First-principles data

Compound, System, Method, Remark, Result
gaseous MoBr4, -, r²SCAN-D4//PBE0-D3(BJ), -, energy of the broken-symmetry singlet relative to the triplet 39.0 kJ mol⁻¹
gaseous MoH4, -, ωB97M-V//PBE0-D3(BJ), -, energy of the broken-symmetry singlet relative to the triplet 41.2 kJ mol⁻¹
gaseous Ni(hfac)2, hfac: hexafluoroacetylacetonato, PBE0-D3(BJ), a ground state's spin is unsure, energy of the broken-symmetry singlet relative to the triplet 4.0 kJ mol⁻¹
gaseous RhHF2, -, ωB97M-V//PBE0-D3(BJ), -, energy of the broken-symmetry singlet relative to the triplet 31.2 kJ mol⁻¹
gaseous [Mo(OH)5]2, -, ωB97M(2)//PBE0-D3(BJ), a ground state's spin is unsure, energy of the broken-symmetry singlet relative to the triplet 0.1 kJ mol⁻¹
gaseous WHF3, -, PBE0-D3(BJ), -, energy of the broken-symmetry singlet relative to the triplet 37.5 kJ mol⁻¹
gaseous NiCp2, -, ωB97M(2)//PBE0-D3(BJ), -, energy of the broken-symmetry singlet relative to the triplet 24.6 kJ/mol
gaseous Ni(MeCp)2, -, PBE0-D3(BJ), -, energy of the broken-symmetry singlet relative to the triplet 38.9 kJ mol⁻¹
gaseous [VBr4]2, -, PBE0-D3(BJ), a ground state's spin is unsure, energy of the broken-symmetry singlet relative to the triplet 0.1 kJ mol⁻¹
gaseous MoHCl3(PMe3)2, -, ωB97M-V//PBE0-D3(BJ), -, energy of the broken-symmetry singlet relative to the triplet 23.6 kJ mol⁻¹
gaseous TiBr2, -, r²SCAN-D4//PBE0-D3(BJ), -, energy of the broken-symmetry singlet relative to the triplet 45.2 kJ mol⁻¹
gaseous IrI, -, ωB97M-V//PBE0-D3(BJ), spin-orbit coupling is treated only roughly, energy of the broken-symmetry singlet relative to the triplet 34.4 kJ mol⁻¹
gaseous RhF3, -, r²SCAN-D4//PBE0-D3(BJ), -, energy of the broken-symmetry singlet relative to the triplet 35.4 kJ mol⁻¹
gaseous Mo(OEt)4, -, PBE0-D3(BJ), -, energy of the broken-symmetry singlet relative to the triplet 28.7 kJ mol⁻¹
gaseous VBr3, -, r²SCAN-D4//PBE0-D3(BJ), the program warned about an electronic state, energy of the broken-symmetry singlet relative to the triplet 35.6 kJ mol⁻¹
gaseous Ru(mmp)2, mmp: 1-methoxy-2-methyl-2-propoxo, ωB97M-V//PBE0-D3(BJ), -, energy of the broken-symmetry singlet relative to the triplet 11.9 kJ mol⁻¹
gaseous NbF3, -, ωB97M-V//PBE0-D3(BJ), a ground state's spin is unsure, energy of the broken-symmetry singlet relative to the triplet 6.4 kJ mol⁻¹
gaseous MoHCl3, -, PBE0-D3(BJ), -, energy of the broken-symmetry singlet relative to the triplet 36.5 kJ mol⁻¹
gaseous NiCl2(OH2), -, PBE0-D3(BJ), -, energy of the broken-symmetry singlet relative to the triplet 55.0 kJ mol⁻¹
gaseous MoHF3, -, ωB97M-V//PBE0-D3(BJ), -, energy of the broken-symmetry singlet relative to the triplet 38.1 kJ mol⁻¹
gaseous TaH3, -, ωB97M(2)//PBE0-D3(BJ), spin-orbit coupling is treated only roughly, energy of the broken-symmetry singlet relative to the triplet 25.8 kJ mol⁻¹
gaseous NiHBr, -, r²SCAN-D4//PBE0-D3(BJ), the program warned about an electronic state, energy of the broken-symmetry singlet relative to the triplet 45.2 kJ mol⁻¹
gaseous PtCl2, -, r²SCAN-D4//PBE0-D3(BJ), spin-orbit coupling is treated only roughly, energy of the broken-symmetry singlet relative to the triplet 24.1 kJ mol⁻¹